Computed values

When MgMo2CN2 (R-3m) is calculated with r²SCAN, the formation energy per atom is -0.7 eV/atom.
We ran r²SCAN on LaScHfO₅ (Pbam) and found that its formation energy per atom is -3.8 eV/atom.
When CuCoO₂ (C2/m) is calculated with r²SCAN+U, the formation energy per atom is -1.0 eV/atom.
We ran r²SCAN on RbN (P4/nmm) and found that its formation energy per atom is -0.1 eV/atom.
We ran r²SCAN on Pb₇C₂ (R3̄m) and found that its formation energy per atom is 0.7 eV/atom.
We ran r²SCAN on Hf2W3Mo2Zn (P4/mmm) and found that its formation energy per atom is -0.1 eV/atom.
We ran rev-vdW-DF2 on Sb2SiTe4 (R-3m) and found that its formation energy per atom is 0.0 eV/atom.
When Cu₂RuWO₆ (P2/c) is calculated with r²SCAN, the formation energy per atom is -1.3 eV/atom.
We ran r²SCAN on ScIn₃O₃ (P1) and found that its formation energy per atom is -2.0 eV/atom.
When BiSnF₅ (P2₁/c) is calculated with r²SCAN+rVV10, the formation energy per atom is -2.6 eV/atom.
We ran r²SCAN on AuGeNbO₅ (P3) and found that its formation energy per atom is -1.8 eV/atom.
When Zr₂BiS (R3̄m) is calculated with r²SCAN, the formation energy per atom is -1.0 eV/atom.
When BaRh₂SiS₆ (P1) is calculated with r²SCAN, the formation energy per atom is -1.0 eV/atom.
When Sr7Ta4V2O21 (R32) is calculated with r²SCAN, the formation energy per atom is -3.2 eV/atom.
When TlYNbO₂ (P3̄m1) is calculated with r²SCAN, the formation energy per atom is -2.1 eV/atom.
When TmSc3O6 (Pnma) is calculated with r²SCAN, the formation energy per atom is -3.8 eV/atom.